* wurtzite AlN, vacancy–O defect pair (v$_{\mathrm{N}}$–O$_{\mathrm{N}}$), charge +1, spin 1/2, about Cs symmetry, nucleus: N with 4 Al at 1.88 to 1.90 Å, 3.56 Å from the atom with the most spin, mean of 2 alike: HSE06 N$_{p}$↑ − N$_{p}$↓ in the atom's PAW sphere 0.015 electrons
* monoclinic HfO$_{2}$, substitutional Ru impurity at the Hf site (Ru$_{\mathrm{Hf}}$), charge +1, spin 3/2, about C1 symmetry, nucleus: O with 1 Ru at 1.92 Å and 2 Hf at 2.21 to 2.23 Å, 1.92 Å from the atom with the most spin: HSE06 N$_{p}$↑ − N$_{p}$↓ in the atom's PAW sphere 0.151 electrons
* quartz (SiO$_{2}$) [P3$_{2}$21], H–P defect pair (H$_{\mathrm{i}}$–P$_{\mathrm{Si}}$), charge -1, spin 1/2, about C1 symmetry, nucleus: O with 1 Si at 1.59 Å and 1 P at 1.73 Å, 1.73 Å from the atom with the most spin: HSE06 (remark: this charge is never the stable one) N$_{p}$↑ − N$_{p}$↓ in the atom's PAW sphere 0.065 electrons
* ordered Hf$_{0.5}$Zr$_{0.5}$O$_{2}$ [Pc], N in an interstitial position (N$_{\mathrm{i}}$), polar orthorhombic phase, Hf and Zr in alternate (001) planes, charge 0, spin 1/2, about C1 symmetry, nucleus: O with 1 N at 1.34 Å, 2 Zr at 2.10 to 2.16 Å and 1 Hf at 2.74 Å, 1.34 Å from the atom with the most spin: HSE06 N$_{p}$↑ − N$_{p}$↓ in the atom's PAW sphere 0.146 electrons
* β-Si$_{3}$N$_{4}$, vacancy–O defect pair (v$_{\mathrm{N}}$–O$_{\mathrm{N}}$), charge -1, spin 1/2, on the N site with 3 Si at a mean 1.73 Å and the N site with 3 Si at a mean 1.74 Å, about Cs symmetry, nucleus: N with 3 Si at 1.72 to 1.78 Å, 3.28 Å from the atom with the most spin, mean of 2 alike: HSE06 N$_{p}$↑ − N$_{p}$↓ in the atom's PAW sphere 0.011 electrons
* α-Al$_{2}$O$_{3}$ [R$\bar{3}$c], H–C defect pair (H$_{\mathrm{i}}$–C$_{\mathrm{Al}}$), charge -1, spin 1/2, about C1 symmetry, nucleus: O with 1 C at 1.40 Å and 3 Al at 1.83 to 2.20 Å, 1.4 Å from the atom with the most spin: HSE06 (remark: this charge is never the stable one) N$_{p}$↑ − N$_{p}$↓ in the atom's PAW sphere 0.050 electrons
* monoclinic ZrO$_{2}$, O–O defect pair (O$_{\mathrm{i}}$–O$_{\mathrm{i}}$), charge +1, spin 1/2, about C1 symmetry, nucleus: O with 3 Zr at 2.06 to 2.14 Å and 1 O at 2.28 Å, 2.28 Å from the atom with the most spin: HSE06 N$_{p}$↑ − N$_{p}$↓ in the atom's PAW sphere 0.093 electrons
* Si$_{2}$N$_{2}$O [Cmc2$_{1}$], substitutional Zn impurity at the Si site (Zn$_{\mathrm{Si}}$), charge 0, spin 1, about C1 symmetry, nucleus: O with 2 Si at 1.61 to 1.64 Å, 2.66 Å from the atom with the most spin: HSE06 N$_{p}$↑ − N$_{p}$↓ in the atom's PAW sphere 0.017 electrons